At the RPBE//rev-vdW-DF2 level, the reaction HCHO* → HCO* + H* on Mo(321) (remark: not checked against measurements) shows a ΔE$_{rxn}$ (species adsorbed separately) of -0.41 eV.
According to RPBE//rev-vdW-DF2, the reaction HCHO* → HCO* + H* on Ru(10-15) (remark: not checked against measurements) has a ΔE$_{rxn}$ (species adsorbed separately) of -0.17 eV.
At the r2SCAN+rVV10//rev-vdW-DF2 level, removal of the CF$_3$C(O)CC(CF$_3$)O ligand from adsorbed Cu(CF$_3$C(O)CC(CF$_3$)O) on Cu(111) to form Cu* + CF$_3$C(O)CC(CF$_3$)O* (remark: this method puts whole depositions too far uphill) shows a ΔE$_{rxn}$ (species adsorbed separately) of 0.25 eV.
At the r2SCAN+rVV10 level, the reaction OH* + OctPO3H2 → C8H18O3P* + H2O (OctPO3H2 = octylphosphonic acid) on a-SiO$_2$ (4.1 OH/nm²) (2.90 nm² cell) (remark: not checked against measurements; one patch of a glass that a learned potential made; the slab has a lower form) shows a ΔE, separated reactants → adsorbed products of -1.50 eV, an overall energy change of reaction from isolated reactants to isolated products of -1.22 eV and a desorption energy of the gaseous by-product of 0.29 eV.
According to r2SCAN+rVV10//rev-vdW-DF2, the hydrogen-transfer step CH$_3$OH* + Me-amd* → CH$_3$O* + HMe-amd* over Ir(111) (HMe-amd: N,N'-dimethylacetamidine, Me-amd: N,N'-dimethylacetamidinate) (remark: not checked against measurements) has a ΔE$_{rxn}$ (species adsorbed separately) of 0.26 eV.
At the rev-vdW-DF2//r2SCAN+rVV10 level, the reaction N-H* + HfCl4 → N-HfCl3* + HCl at a full inhibitor layer of methanesulfonic acid (bound by MeSO3H + NH2* → CH3SO3* + NH3; 3.4 per nm²), less one molecule per cell, on non-crystalline Si$_3$N$_4$ with 4.3 surface NH$_2$ and 4.3 surface NH per square nanometer (1.16 nm² cell) (remark: not checked against measurements; its edge-sharing tetrahedra may be unusually reactive; one patch of a glass that a learned potential made; the slab has a lower form) shows a ΔE, separated reactants → adsorbed products of -0.27 eV and an overall energy change of reaction from isolated reactants to isolated products of 0.13 eV.
At the rev-vdW-DF2 level, the elementary step Al(N(CH$_3$)$_2$)2F* → Al(N(CH$_3$)$_2$)2* + F* over the Al–Co-terminated (110) surface of CoAl (remark: this method puts whole depositions too far uphill) shows a ΔE$_{rxn}$ (species adsorbed separately) of 0.89 eV.
According to rev-vdW-DF2, the reaction SiHCH2CHCH2* → CH2CHCH2* + SiH* on Si-terminated CoSi2(111) (remark: not checked against measurements) has a ΔE$_{rxn}$ (species adsorbed separately) of -0.05 eV.
At the rev-vdW-DF2 level, AlH(CH$_3$)Br(ads) → AlHBr(ads) + CH$_3$(ads) on mixed-terminated (Al/Sc) Al$_3$Sc(111) (remark: this method puts whole depositions too far uphill) shows a ΔE$_{rxn}$ (species adsorbed separately) of 0.13 eV.
At the r2SCAN+rVV10 level, the etch step F(g) → F (on its neighbour Si), with the surface's Si-Si parted (the first reaction of F• near the Si-Si back bond of (*Si)2SiCl2; once the site has reacted with 1 Cl2) on Si(111) with one Cl on each top Si atom (1.15 nm² cell) (remark: not checked against measurements; an adsorbed atom starts beneath the surface; includes the strain of a crowded layer) shows a ΔE from the separated reactants to the product of -3.61 eV.
At the r2SCAN+rVV10 level, the reaction [CH2O]* + HfI4 → I* + [CH2O]HfI3* at a full inhibitor layer of trimethoxy(propyl)silane (bound by Si(nPr)(OMe)3 → SiC5H13O2* + CH2O* + ½ H2; 2.0 per nm²) on clean (110) facet of W (1.48 nm² cell) (remark: not checked against measurements) shows a ΔE, separated reactants → adsorbed products of -1.20 eV.
According to RPBE//rev-vdW-DF2, the reaction NHN* → N2* + H* on Mo/N-terminated β-Mo2N(001) (remark: not checked against measurements) has a ΔE$_{rxn}$ (species adsorbed separately) of -0.20 eV.
According to optB88-vdW//rev-vdW-DF2, the elementary step MoI* → Mo* + I* over the silicon-terminated (10$\bar{1}$1) facet of hexagonal MoSi$_2$ (remark: this method puts whole depositions too far uphill; the surface itself rearranges) has a ΔE$_{rxn}$ (species adsorbed separately) of 0.62 eV.
According to r2SCAN+rVV10//rev-vdW-DF2, the decomposition CH$_2$CO* → CH$_2$C* + O* over Si-terminated IrSi(011), indexed with b < a < c (remark: not checked against measurements) has a ΔE$_{rxn}$ (species adsorbed separately) of 1.06 eV.
According to HSE06-D3(BJ)//r2SCAN+rVV10, the reaction H* + H* → H2(g) (recombinative desorption) at neighbouring atoms of two dimers in one row (Si-H and Si-H) on H-covered Si(001)-(2×1) having one As atom as the nearest non-bonded neighbour of the reaction site among equivalent top-layer sites (no H on As, 2.36 nm² cell) (remark: not checked against measurements) has an overall reaction energy, products separated of 2.33 eV, a reaction energy, final state = products on the surface before desorption of 2.25 eV and a desorption energy of the gaseous product of 0.08 eV.
According to rev-vdW-DF2//r2SCAN+rVV10, the reaction [C2H3O2]* + Hf(NMe2)4 → NMe2* + [C2H3O2]Hf(NMe2)3* (Hf(NMe2)4 = tetrakis(dimethylamido)hafnium) at a full inhibitor layer of acetic acid (bound by AcOH + OH* → C2H3O2* + H2O; 4.1 per nm²) on a-TiO$_2$ (4.1 OH/nm²) (1.46 nm² cell) (remark: not checked against measurements; in the adsorbed product the ligand only bridges to the surface; one patch of a glass that a learned potential made) has a ΔE, separated reactants → adsorbed products of -0.39 eV.
According to RPBE//rev-vdW-DF2, the O-transfer step from adsorbed HCO to the Rh(211) surface, HCO* → CH* + O* (remark: not checked against measurements) has a ΔE$_{rxn}$ (species adsorbed separately) of -0.50 eV.
According to RPBE//rev-vdW-DF2, cyclo[C(CCH$_2$)CCHCHCH]_ads → cyclo[C(CCH)CCHCHCH]_ads + H_ads at the Ni/Si-terminated NiSi(111) surface (remark: not checked against measurements) has a ΔE$_{rxn}$ (species adsorbed separately) of -0.46 eV.